Computed values

antipolar orthorhombic (Pbca) Hf$_{0.5}$Zr$_{0.5}$O$_{2}$ co-doped with 9.38 cat.% La and 9.38 cat.% P, stress-free, one quasi-random Hf13Zr13La3P3O64 cell | PBEsol (remark: not checked against measurements) | energy relative to the monoclinic phase 36.3 meV per formula unit